- SrGeSi4 [P-3m1, No. 164]: DFT (r2SCAN) transmittance of daylight through a film 10 nm thick 31 %, plasmonic quality −ε1/ε2 at 250 nm 0.67, reflectance at 250 nm 61 %, contrast of the reflectance between polarisations at 250 nm 12 points
- TiCoB4 (111) [Pbam, No. 55], without spin polarization: DFT (r2SCAN) surface energy 2.40 J/m2
- Cu2CdGeTe2S2 (100) [C2, No. 5]: DFT (r2SCAN) ionization potential 4.90 eV
- Ru4AlSi3 (110) [P4/mmm, No. 123]: DFT (r2SCAN) work function 4.86 eV
- La2O2(O2) [C2/m, No. 12], (11-1) surface plane: DFT (r2SCAN) ionization potential 4.98 eV
- MgCu2HgSn2 [P-4m2]: DFT (r2SCAN) shear modulus 32 GPa, Young's modulus 83 GPa
- NaHg2GaPo4 [I-42m, No. 121]: r2SCAN+rVV10 magnetic moment 0.00 μB/atom
- La3Ti2Ge2Si2N11 (110) [P4_2bc, No. 106]: DFT (r2SCAN) surface energy 1.67 J/m2
- HoGaO3 [Pnma]: hybrid DFT (HSE06) (remark: 4f levels left out) calculated least direct gap 5.75 eV
- Fe2Co3Al [I4/mmm, No. 139]: DFT (r2SCAN) bulk modulus 206 GPa
- ZnNi17O18(SeO3)2 [R-3m]: r2SCAN+U (remark: the magnetic order is undecided) magnetic moment 0.14 μB/atom
- Na2AuP [Cmcm, No. 63], temperature: 600, bands: hse06, carriers: electrons, doping: 19: AMSET without the carriers' screening of phonons (r2SCAN's bands fitted to HSE06's, with spin-orbit coupling) Seebeck coefficient with 10¹⁹ electrons per cm³ at 600 K by AMSET -274 μV/K, peak power factor with electrons at 600 K by AMSET 13.8 μW/(cm K²), peak power factor with electrons at 600 K by AMSET along the best axis 33.1 μW/(cm K²), ratio of the best axis's peak power factor with electrons at 600 K by AMSET to the worst axis's at that doping 9.3, peak figure of merit with electrons at 600 K for an assumed lattice 0.53
- Sn3Ge [Pmn2_1, No. 31], temperature: 300, bands: hse06, doping: 20: Boltzmann transport in two models of scattering (r2SCAN's bands fitted to HSE06's, with spin-orbit coupling) two-signed Seebeck coefficient at 300 K 0.0 μV/K
- InGaN2 [I-42d, No. 122], temperature: 300, bands: hse06, carriers: holes, doping: 19: strained cells' stresses (r2SCAN+rVV10) longitudinal modulus, as AMSET was given it 273 GPa
- LiPd2Si [Fm-3m, No. 225]: DFT (r2SCAN) volume 12.9 Å³/atom
- Hf2Ta2O9 [P2/m, No. 10], temperature: 300, grain: 20, mass of: Hf, mass: 118.7: Boltzmann equation in the hybrid HSE06, with Hf's mass set to 118.7 mean lattice thermal conductivity at 300 K by the Boltzmann equation in HSE06, with one element's mass changed 11.13 W/(m K), lattice thermal conductivity in its best direction at 300 K by the Boltzmann equation in HSE06, with one element's mass changed 15.08 W/(m K), lattice thermal conductivity in its worst direction at 300 K by the Boltzmann equation in HSE06, with one element's mass changed 5.26 W/(m K), ratio of the best direction's lattice thermal conductivity to the worst's at 300 K by the Boltzmann equation in HSE06, with one element's mass changed 2.87, mean lattice thermal conductivity with one isotope of each element at 300 K by the Boltzmann equation in HSE06, with one element's mass changed 11.15 W/(m K), mean width of the phonons, as a share of their frequency, at 300 K by the Boltzmann equation in HSE06, with one element's mass changed 1.90 %
- MoBSe [P-3m1, No. 164]: DFT (r2SCAN) magnetic moment 0.00 μB/atom
- MgGa6Al5Nb3O24 [Cm, No. 8]: r2SCAN, harmonic lowest optical phonon at Γ (negative if imaginary) by r2SCAN 55 cm⁻¹, highest phonon at Γ without the LO shift by r2SCAN 850 cm⁻¹, lowest phonon among the waves that double the cell (negative if imaginary) by r2SCAN 35 cm⁻¹, most imaginary phonon (negative, or 0 if there is none) by r2SCAN 0 cm⁻¹, top of the phonon spectrum by r2SCAN 864 cm⁻¹, mean phonon frequency by r2SCAN 422 cm⁻¹
- PtGa2O5 [C2/m]: r2SCAN, at 300 K with vibrations volume at 300 K with vibrations by r2SCAN 12.30 Å³ per atom
- Cd2AuInTe4 [Pmn2_1, No. 31]: r2SCAN+rVV10 formation energy -0.36 eV/atom
- Gd2Mo4O15 [P-1]: hybrid DFT (HSE06) calculated least direct gap 3.84 eV
- TiTa2O6 [P4_2/mnm, No. 136], without spin polarization: r2SCAN+U calculated least direct gap 0.08 eV
- Ba2Sc2O5 [Pbam, No. 55]: DFT (r2SCAN) (remark: without LO-TO splitting) highest zone-center phonon 725 cm-1
- Nb2ON2F [Cmmm, No. 65]: DFT (r2SCAN) formation energy -2.03 eV/atom